r²SCAN run on an O vacancy in amorphous In-Ga-Zn oxide (In:Ga:Zn = 4:1:1), 174-atom sample no. 2 (remark: a learned potential made the glass; not checked against measurements) finished: mean relative energy of all O-site configurations, each locally relaxed only, vs. the lowest-energy structure found, charge +2 = 1.47 eV, site-to-site standard deviation of the energy across all O sites, charge state +2, local relaxation only = 0.56 eV
HSE06 run on beta-silicon nitride in P63/m, tantalum interstitial defect, charge +2, spin 3/2, about S6 symmetry, nucleus: Si with 4 N at 1.72 to 1.79 Å, 3.47 Å from the atom with the most spin, mean of 6 alike finished: spin-up minus spin-down electron count in the atom's Voronoi cell = 0.008 electrons, s contribution to the site's PAW-sphere spin magnetisation = 0.003 electrons, p-projected spin magnetization within the atom's PAW sphere = 0.002 electrons, atomic d spin population ρ_d (PAW sphere) = 0.001 electrons
LAK on r2SCAN geometries run on a-InGaZnO4, O atom (bonded to 1 Ga and 3 Zn; 3.66 Å from the defect) at an O vacancy holding one H (charge -1; as H on metal; the missing O was bonded to 2 In, 1 Ga and 1 Zn; nearest metals In at 1.6 Å, In at 2.0 Å, Zn at 2.2 Å, Ga at 3.3 Å and Ga at 3.4 Å) (remark: such values missed their lab check; a learned potential made the glass; metals trap two of the electrons, and in HSE06 such forms are almost never as stable as charge +1) finished: electric quadrupole coupling constant C_Q of the O-17 nucleus = -3.48 MHz
harmonic transition-state theory on optB88-vdW//rev-vdW-DF2 run on Ta(CH3)Cl* → TaCl* + CH3* on Si-terminated TaSi2(10-12) (remark: the same calculation in rev-vdW-DF2 missed its lab check on barriers) finished: log₁₀ of the forward rate constant k_f (s⁻¹) at 200 °C = 8.1, log₁₀ of the forward rate constant k_f (s⁻¹) at 300 °C = 9.0, log₁₀ of the forward rate constant k_f (s⁻¹) at 400 °C = 9.6, log₁₀(k_−1/s⁻¹), reverse step, per site with θ = 1 for each reacting adsorbate, T = 300 °C = 5.1
r2SCAN ΔSCF on r2SCAN+rVV10 geometries run on bare Ru(0001), C atom (bonded to 2 F and C, and to Ru of the surface; C-F 1.35 to 1.48 Å, C-C 1.50 Å, C-surface Ru 2.10 Å) of intact adsorbed hexafluorobutadiene, coverage 0.99 per nm² (remark: its lab check passed, but had no case like this) finished: C 1s binding energy (referenced to the Fermi level, calibrated to one measured line) = 287.17 eV
HSE06 run on 4H-silicon carbide, nickel at the silicon position, 4H polytype, charge +1, spin 1/2, on the hexagonal site of Si, about Cs symmetry, nucleus: C with 4 Si at 1.88 to 1.89 Å, 4.75 Å from the atom with the most spin finished: ¹³C Fermi contact term a = 8.43 MHz, anisotropic ¹³C HFC A_aniso (A∥ = A_iso + 2A_aniso) = 2.20 MHz, spin-up minus spin-down electron count in the atom's Voronoi cell = 0.019 electrons, s contribution to the site's PAW-sphere spin magnetisation = 0.001 electrons, p-projected spin magnetization within the atom's PAW sphere = 0.010 electrons
HSE06 run on threefold-coordinated Ga with a dangling bond, bonded to two As and one O, near the interface of Al2O3 on the Ga-terminated GaAs(001) surface, 0.5 Å into the GaAs from interface 2, the lower cation-terminated (001) face of GaAs against Al2O3, Fermi level at the VBM of GaAs, against H2 molecules (remark: one site in one model; not checked against measurements) finished: defect formation energy from the H-passivated site, charge state +1 = 0.09 eV, defect formation energy from the H-passivated site, charge state 0 = 0.96 eV, defect formation energy from the H-passivated site, charge state -1 = 2.01 eV
r2SCAN + T-matrix and Boltzmann transport run on monoclinic hafnium oxide in P21/c, hydrogen interstitial defect, defect charge -1, conc. 1E20 cm-3, w/o free-carrier scattering, directional avg. (remark: this method missed its lab check on dopants that give free carriers; the defect's scattering is probably a little low; the host's anharmonic force constants fit less well than usual) finished: relative lowering of the 300 K lattice thermal conductivity = 12 %, excess thermal resistivity at 300 K = 10 m K/kW
r2SCAN on r2SCAN+rVV10 geometries run on Ir(111) with one fcc-bound O atom per four top-layer Ir atoms (2×2 periodicity), intact adsorbed HNMe2, at a coverage of 0.98/nm² finished: work function after adsorption = 4.57 eV
ωB97M-V//ωB97X-D3(BJ) run on the gas-phase dissociative ionization e⁻ + GeHBr2 → GeBr2 + H⁺ + 2 e⁻ (remark: not checked against measurements) finished: thermodynamic energy threshold E_thr at 0 K = 14.77 eV
ωB97M-V//r2SCAN+rVV10 with a CCSD(T) cluster correction run on amorphous SiO2 with 4.1 OH per nm², etch step (*O)2SiF(OH) + HF(g) + HF(g) → (*O)2SiF2 + HF(g) + H2O(g) (HF replacing OH, with a second HF as the proton's relay), at a site where one Si atom starts bonded to F at 1.59, O at 1.59, O at 1.61, O at 1.63 Å, 1.45 nm² cell (remark: r2SCAN+rVV10 missed its lab check on barriers; one patch of a glass that a learned potential made; one site of one small amorphous model; the reference surface relaxed to a lower form; the surface is metastable, as it has a lower form) finished: activation energy from the adsorbed state = 0.86 eV, transition-state energy relative to the separated reactants = -0.08 eV, reverse barrier from the adsorbed products = 1.07 eV, overall barrier including desorption (largest rise from any state to a later one) = 0.89 eV
r2SCAN+rVV10 run on polar orthorhombic (Pca21) Hf0.5Zr0.5O2 with Ge on 6.25% of the cation sites, uniform switching with polar-spacer interchange, (001) film, ε_biax = 0%, one quasirandom Hf15Zr15Ge2O64 cell finished: mean anion displacement relative to the cations = 0.478 Å, path-averaged Z* per anion = -1.93 e
B2GP-PLYP-D3(BJ)//ωB97X-D3(BJ) run on dissociative ionization of gaseous W(CO)2(NO) to W(CO)(NO)⁺ + CO + 2e⁻ by electron impact (remark: not checked against measurements; spin-contaminated; a ground state's spin is unsure) finished: thermodynamic energy threshold E_thr at 0 K = 9.99 eV
ωB97M-V//ωB97X-D3(BJ) run on gas-phase dissociation HfPh(OMe)3⁺ (rearranged) → HfPh(OMe)2⁺ (rearranged) + OCH3 (remark: not checked against measurements) finished: E_diss at 0 K = 3.10 eV
HSE06-D3(BJ)//r2SCAN+rVV10 run on clean (2×2)-reconstructed GaAs(111)B surface, reaction Ga(CH3)3(g) → Ga(CH3)2* + CH3* (dissociative adsorption) at two atoms of one trimer (bare As and bare As), surface supercell of 1.66 nm² (remark: r2SCAN+rVV10 missed its lab check on barriers; other bonds change too) finished: E_a,rev = 0.80 eV
r²SCAN run on Si2ON2 in Cmc21, interstitial Au (remark: this charge state isn't settled) finished: d_min(Au–Si), q = -3 = 2.56 Å